DFT results

Compound  System  Method  Remark  Result
bond cleavage in CH3CH(CH3)OH* to yield CH3CH(CH3)O* and H* on Rh(111) with an acetylacetonate adlayer of 1.9 ligands nm⁻²  1.57 nm² cell, acac: acetylacetonate  harmonic transition-state theory on RPBE//rev-vdW-DF2  the barrier may be too high, as the path starts above the reactants' lowest state; may be too fast, as any rise to the separated fragments isn't counted; the reactant is unbound in this method, so this means little  log10 of the rate constant of the forward reaction in s⁻¹ at 200 °C 2.2; log10 of the rate constant of the forward reaction in s⁻¹ at 300 °C 4.1; log10 of the rate constant of the forward reaction in s⁻¹ at 400 °C 5.4
CH3CH2OH(ads) → CH3CHOH(ads) + H(ads) on Ir(111) with 1.9 nm⁻² of preadsorbed hexafluoroacetylacetonate  1.61 nm² cell, hfac: hexafluoroacetylacetonate  harmonic transition-state theory on r2SCAN+rVV10//rev-vdW-DF2  the same calculation in rev-vdW-DF2 missed its lab check on clean surfaces' barriers; the barrier may be too high, as the path starts above the reactants' lowest state  log10 of the rate constant of the forward reaction in s⁻¹ at 200 °C 3.1; log10 of the rate constant of the forward reaction in s⁻¹ at 300 °C 4.9; log10 of the rate constant of the forward reaction in s⁻¹ at 400 °C 6.2; log10 of the reverse rate constant in s⁻¹ at 300 °C, per site at unit coverages 4.4
the reaction MoCp(CO)2(NO)* + O* → MoCp(CO)(NO)* + CO2* on Mo(321) precovered with 10.8 O per nm²  1.67 nm² cell  harmonic transition-state theory on RPBE//rev-vdW-DF2  the barrier may be too high, as the path starts above the reactants' lowest state; the layer rearranges into a higher form than its reference, and a lower one may exist; may be too fast, as any rise to the separated fragments isn't counted  log10 k_fwd (s⁻¹ per site, unit coverages) at 200 °C -14.4; log10 k_fwd (s⁻¹ per site, unit coverages) at 300 °C -9.6; log10 k_fwd (s⁻¹ per site, unit coverages) at 400 °C -6.2
elementary step Ru(acac)3* → Ru(acac)2* + acac* on Ru(0001) with 5.7 CO nm⁻² preadsorbed  1.59 nm² cell, acac: acetylacetonate  harmonic transition-state theory on r2SCAN+rVV10//rev-vdW-DF2  the same calculation in rev-vdW-DF2 missed its lab check on clean surfaces' barriers; the path may rise further; only an estimate, as no saddle converged; may be too fast, as any rise to the separated fragments isn't counted  log10 of the rate constant of the forward reaction in s⁻¹ at 200 °C 1.4; log10 of the rate constant of the forward reaction in s⁻¹ at 300 °C 3.3; log10 of the rate constant of the forward reaction in s⁻¹ at 400 °C 4.7
reaction Al(CH3)I* → AlI* + CH3* on Al/Cu-terminated η2-CuAl(001) (axes b < c < a)  -  harmonic transition-state theory on RPBE//rev-vdW-DF2  -  log10 of the rate constant of the forward reaction in s⁻¹ at 200 °C 5.6; log10 of the rate constant of the forward reaction in s⁻¹ at 300 °C 6.7; log10 of the rate constant of the forward reaction in s⁻¹ at 400 °C 7.5; log10 of the reverse rate constant in s⁻¹ at 300 °C, per site at unit coverages 7.0
dissociation of adsorbed AlClI into AlCl* and I* on Al-terminated NiAl(100)  -  harmonic transition-state theory on r2SCAN+rVV10//rev-vdW-DF2  the same calculation in rev-vdW-DF2 missed its lab check on barriers; the saddle is mainly another motion than the bond's breaking  log10 of the rate constant of the forward reaction in s⁻¹ at 200 °C 12.0; log10 of the rate constant of the forward reaction in s⁻¹ at 300 °C 12.1; log10 of the rate constant of the forward reaction in s⁻¹ at 400 °C 12.1; log10 of the reverse rate constant in s⁻¹ at 300 °C, per site at unit coverages 5.5